corundum (Al2O3), F_O-H_i, C1 geometry, q = -2
functional: r2SCAN
minimum H-Al bond distance at the defect in the 80-site cell with one k-point: 1.541 Å
minimum F-Al bond distance at the defect in the 80-site cell with one k-point: 1.705 Å
net spin magnetic moment: 0 μ_B